DFT results

Calculations on BaZnCm2S5 (I4/mcm) with DFT-r2SCAN yield a formation energy of -2.0 eV per atom.
Calculations on TaHfBa2O6 (Fm-3m) with DFT-r2SCAN yield a formation energy of -3.4 eV per atom.
With r2SCAN+rVV10, we obtain for SnTl6Br8 (R-3) a formation energy of -0.9 eV per atom.
Calculations on Ho5Tl3 (P63/mcm) with DFT-r2SCAN yield a formation energy of -0.4 eV per atom.